Simulation summary

- MgCd₂S₃ [Cmc2₁]: GGA-PBEsol static dielectric constant 8.4
- NbPd₃Zn₂ [P4/mmm]: GGA-PBEsol (remark: without LO-TO splitting) highest zone-center phonon frequency 219 cm⁻¹